Pd2CuAu (P3m1), on the lattice of Pd2CuIn | LDA (remark: doubtful) | density of states within about 0.2 eV of the Fermi energy: 0.754 states/eV per atom